DFT results

| Compound | Symmetry | Theory | Energy of formation [eV per atom] |
|---|---|---|---|
| Nb3Ru5Co4 | Pmmm, no. 47 | optB86b-vdW | -0.13 |